reaction MoO(Cp)* → Mo(Cp)* + O* on Mo(111) | rev-vdW-DF2 | TS Mo···O distance (bond cleavage): 2.89 Å | absolute value of the transition-state imaginary frequency, frozen slab: 140 cm⁻¹ | q_ads(TS), net Bader charge: -0.99 e | zero-point energy correction to the forward activation energy: 0.09 eV
formation of Mo(NH₂)* and O* from MoO(NH₂)* on the Mo/N-terminated β-Mo₂N(001) slab | rev-vdW-DF2 | TS Mo···O distance (bond cleavage): 2.88 Å | absolute value of the transition-state imaginary frequency, frozen slab: 64 cm⁻¹ | q_ads(TS), net Bader charge: -0.94 e | zero-point energy correction to the forward activation energy: -0.02 eV